DFT results

RPBE run on •Si≡Si3 defect near the HfO₂/Si(001) interface, 0.7 Å into the Si from interface 2, the lower (001) face of Si against HfO2, total charge 0, reaction: Si• + NH3 → Si-NH2 + H (remark: one path at one site in one model; the released atom ends up bonded, not free; more than one step, with one saddle converged; not checked against measurements) finished: forward barrier height = 1.06 eV, activation energy of the reverse reaction = 1.15 eV